First-principles data

When a rearranged form of bare β-Si3N4(0001), after replacing 2 N by 3 O at 0.7 places per nm² (cell area 1.50 nm²) is calculated with r2SCAN+rVV10 (remark: from a provisional projection), the mean ICOHP of the intact back bonds to N before the modification (surface Si bonded to 1 O of the added atoms) is -7.46 eV and the mean ICOHP of the intact back bonds to N after the modification (surface Si bonded to 1 O of the added atoms) is -7.87 eV.